Simulation summary

| crystal | space group | system | method | volume [Å³/atom] |
|---|---|---|---|---|
| Ta<sub>2</sub>Ga | I4/mmm, tetragonal | - | PBEsol | 16.7 |
| Rb2TlInTe2 | Pm | - | LDA | 38.4 |
| LaSe<sub>2</sub> | Immm, orthorhombic | (010) biaxial strain, ε = +0.75% | PBEsol | 28.6 |
| LaCo<sub>2</sub>BGe | I4mm, tetragonal | - | MACE-MPA-0 (machine-learned potential) | 15.6 |